DFT results

[r²SCAN+U] Ca2NiRhO6 (C2/m, monoclinic): maximum sphere-projected spin moment = 1.60 μB
[r²SCAN+rVV10] C7H11MnN2O4P (P21): maximum sphere-projected spin moment = 4.14 μB, avg. spin splitting (VBM − 1 eV to VBM) = 0.002 eV, average spin splitting within 1 eV above the conduction band minimum = 0.00 eV, energy change from the most favourable altermagnetic order to the most favourable competing order = 0.0 meV per magnetic atom
[r2SCAN] CaV2Al4 (I4/mmm, tetragonal): maximum sphere-projected spin moment = 2.00 μB
[r²SCAN+U] AgMnCl3 (R-3): maximum sphere-projected spin moment = 4.50 μB
[r2SCAN] Ca2MnAlS5 (Cmc21, orthorhombic): maximum sphere-projected spin moment = 3.72 μB, energy change from the most favourable altermagnetic order to the most favourable competing order = -52 meV per magnetic atom
[r2SCAN] CoPd2Se2 (Ibam, orthorhombic): maximum sphere-projected spin moment = 1.02 μB
[r²SCAN+rVV10] V2MoS6 (C2/m, monoclinic): maximum sphere-projected spin moment = 0.58 μB
[r2SCAN] Nb2VFe (P4/mmm, tetragonal): maximum sphere-projected spin moment = 1.63 μB
[r²SCAN+rVV10] Rb2LaCeSe4 (P2/m, monoclinic): maximum sphere-projected spin moment = 1.02 μB
[r²SCAN+U] Cu3MgO4 (Pmm2, orthorhombic): maximum sphere-projected spin moment = 0.69 μB
[r2SCAN] Sc6Mn2Sn (Immm): maximum sphere-projected spin moment = 3.21 μB
[r2SCAN] YZrIrO6 (P-31c): maximum sphere-projected spin moment = 0.81 μB
[r2SCAN] Zr4CoSn (P4/mcc, tetragonal): maximum sphere-projected spin moment = 0.31 μB
[r2SCAN] FePd12Al3 (P4/mmm, tetragonal): maximum sphere-projected spin moment = 3.56 μB
[r2SCAN] NbVAu (Cm, monoclinic): maximum sphere-projected spin moment = 1.68 μB
[r2SCAN] BaFeRuAs2 (I-4m2, tetragonal): maximum sphere-projected spin moment = 2.74 μB